Experiment gives FeCl2·2H2O (C2/m) a formation enthalpy of -955 kJ/mol for FeCl2(H2O)2 (298 K). At the r²SCAN+rVV10 level, FeCl2·2H2O (space group C2/m) shows a formation enthalpy of -1.1 eV per atom. At the r²SCAN level, LaPd3Al2 (space group P6mm) shows an atomic volume of 18 Å³ per atom.